DFT results

A Cl(O) center in triclinic Y2MoO12Se3 (space group #2) (site 2i at 0.21 0.17 0.95) was studied in r²SCAN with HSE06 band edges, where its emission width at 300 K (hole capture at charge 0) equals 0.60 eV.

Within DFT (r2SCAN), a trigonal GaGeO3(10-10) slab (space group #162) (outermost layer GaO2, subsurface Ge2O2, from the bulk band edges) is found to have an electron affinity of 3.95 eV.

Within r²SCAN+rVV10 with HSE06 band edges, a P(Si) center in monoclinic CdAg2SiTeSe3 (space group #8) (remark: further charges may be stable) is found to have a transition level above valence band (+1/-1) of 0.85 eV and a transition level below conduction band (+1/-1) of 0.36 eV.

Within DFT (r2SCAN), the (100) surface of Mn3FeCo4 (space group P4/mmm) (ending in 4 Co over Mn3Fe) is found to have a work function of 3.96 eV.

The V(Hf)–F(O) complex in baddeleyite-type HfO2 was studied in DFT (r2SCAN) (remark: the host may rearrange around F_O–v_Hf(-1); the host may rearrange around v_Hf(-2)), where its binding energy (positive if they attract) (F_O(+1) + v_Hf(-2) → F_O–v_Hf(-1)) equals 1.34 eV.

The (100) surface of Y2MoO6 (space group P42/mnm) (ending in O over 2 O, from the bulk band edges) was studied in hybrid DFT (HSE06), where its electron affinity equals 5.00 eV.

Within r²SCAN+rVV10, Ta2CSe2 (space group P-3m1) is found to have an energy of formation of -0.92 eV/atom.

Within DFT (r2SCAN), a tetragonal OsCoSr2O6(001) slab (outermost layer CoOsO4, subsurface Sr2O2 and, on the other side, outermost layer Sr2O2, subsurface CoOsO4) is found to have a mean surface energy of 1.23 J/m² and a mean tensile surface stress averaged over directions of 1.9 N/m.

The (100) surface of Na2BaAl4Si4O16 (space group Iba2) (ending in O (out of AlO3) over Si, AlO2 (out of AlO3) and 2 O, from the bulk band edges) was studied in DFT (r2SCAN), where its ionization energy equals 8.40 eV.

Within r²SCAN+rVV10, the (001) surface of BaSe3 (space group P-421m) (ending in 2 Se over Se) is found to have an outer atoms move out from slab middle (Se) of -0.09 Å.

an orthorhombic MgB2C2(112) slab (space group #64) (outermost layer a half layer of B4C2, subsurface C, from the bulk band edges) was studied in hybrid DFT (HSE06), where its ionization energy equals 5.24 eV.

a rhombohedral Ir3Mg13(11-20) slab (space group #167) (outermost layer a half layer of Mg, subsurface 2 Mg) was studied in DFT (r2SCAN), where its surface energy equals 1.00 J/m2.